- HfTi₃O₅ in C2/m, monoclinic: PET-OMat, harmonic, on a structure that the potential relaxed and DFT didn't minimum optical mode frequency at Γ from a machine-learning force field (MLFF, imaginary modes negative) 25 cm⁻¹, maximum phonon frequency at Γ from a machine-learned interatomic potential (no NAC) 756 cm⁻¹, lowest phonon frequency at cell-doubling wavevectors from a machine-learning potential (negative if imaginary) 13 cm⁻¹, largest imaginary phonon frequency from a machine-learning potential (given as negative, 0 if none) 0 cm⁻¹, maximum phonon frequency (machine-learning potential) 767 cm⁻¹, ⟨ωph⟩ (ML potential) 339 cm⁻¹